Computed values

Crystal	Symmetry	Functional	Remark	Result
ordered In0.5Al0.5N	I-42d	r2SCAN meta-GGA	signs depend on the cell's orientation	piezoelectric charge coefficient d14 4.5 pC/N; piezoelectric charge coefficient d36 5.0 pC/N
ordered Ba1.5Sr0.5Si	Pmc2_1	r2SCAN meta-GGA	signs depend on the cell's orientation	piezoelectric charge coefficient d15 1.4 pC/N; piezoelectric charge coefficient d24 -10.6 pC/N; piezoelectric charge coefficient d31 2.1 pC/N; piezoelectric charge coefficient d32 -6.7 pC/N; piezoelectric charge coefficient d33 2.6 pC/N
wurtzite-stannite Cu2ZnSiSe4	-	r2SCAN meta-GGA	signs depend on the cell's orientation	piezoelectric charge coefficient d15 0.1 pC/N; piezoelectric charge coefficient d24 -0.3 pC/N; piezoelectric charge coefficient d31 -0.3 pC/N; piezoelectric charge coefficient d32 -0.6 pC/N; piezoelectric charge coefficient d33 0.7 pC/N
La3AgSiSe7	P6_3	r2SCAN meta-GGA	signs depend on the cell's orientation	piezoelectric charge coefficient d14 3.2 pC/N; piezoelectric charge coefficient d15 8.4 pC/N; piezoelectric charge coefficient d31 6.1 pC/N; piezoelectric charge coefficient d33 -9.8 pC/N
CdAl4As4S	R3m	r2SCAN meta-GGA	signs depend on the cell's orientation	piezoelectric charge coefficient d15 1.0 pC/N; piezoelectric charge coefficient d22 0.0 pC/N; piezoelectric charge coefficient d31 0.0 pC/N; piezoelectric charge coefficient d33 -0.8 pC/N
Na6Pb3P4S16	R3m	r2SCAN meta-GGA	signs depend on the cell's orientation	piezoelectric charge coefficient d15 5.3 pC/N; piezoelectric charge coefficient d22 7.3 pC/N; piezoelectric charge coefficient d31 4.1 pC/N; piezoelectric charge coefficient d33 7.2 pC/N
SnV4O12	C2	r2SCAN meta-GGA	signs depend on the cell's orientation	piezoelectric charge coefficient d14 -4.3 pC/N; piezoelectric charge coefficient d16 1.9 pC/N; piezoelectric charge coefficient d21 -8.6 pC/N; piezoelectric charge coefficient d22 11.3 pC/N; piezoelectric charge coefficient d23 1.2 pC/N; piezoelectric charge coefficient d25 -3.5 pC/N
SrLa2ZrO6	R3	r2SCAN meta-GGA	signs depend on the cell's orientation	piezoelectric charge coefficient d11 -1.9 pC/N; piezoelectric charge coefficient d14 0.2 pC/N; piezoelectric charge coefficient d15 -7.4 pC/N; piezoelectric charge coefficient d22 -1.2 pC/N; piezoelectric charge coefficient d31 0.3 pC/N; piezoelectric charge coefficient d33 -10.6 pC/N
defect chalcopyrite ZnGa2Te4	-	r²SCAN+rVV10 and r²SCAN	signs depend on the cell's orientation	piezoelectric charge coefficient d14 1.4 pC/N; piezoelectric charge coefficient d15 1.2 pC/N; piezoelectric charge coefficient d31 0.8 pC/N; piezoelectric charge coefficient d36 2.0 pC/N
MgBeTe2	Pmn2_1	r²SCAN+rVV10 and r²SCAN	signs depend on the cell's orientation	piezoelectric charge coefficient d15 -1.0 pC/N; piezoelectric charge coefficient d24 0.8 pC/N; piezoelectric charge coefficient d31 0.8 pC/N; piezoelectric charge coefficient d32 0.9 pC/N; piezoelectric charge coefficient d33 -2.4 pC/N
Ag2SiS3	Cc	r2SCAN meta-GGA	signs depend on the cell's orientation	piezoelectric charge coefficient d31 -9.7 pC/N; piezoelectric charge coefficient d32 2.6 pC/N; piezoelectric charge coefficient d33 5.8 pC/N; piezoelectric charge coefficient d35 7.6 pC/N
BaSrMgSb2	Cmc2_1	r²SCAN+rVV10 and r²SCAN	signs depend on the cell's orientation	piezoelectric charge coefficient d15 2.0 pC/N; piezoelectric charge coefficient d24 12.8 pC/N; piezoelectric charge coefficient d31 3.1 pC/N; piezoelectric charge coefficient d32 18.9 pC/N; piezoelectric charge coefficient d33 -34.3 pC/N